rhombohedral TlCoB<sub>2</sub>O<sub>6</sub> (R-3), neutral Co<sub>B</sub>, 30-atom supercell, referenced to the pure elements; HSE (remark: doubtful: it includes the strain energy of another functional's geometry); defect formation enthalpy ΔH<sub>f</sub>: 3.52 eV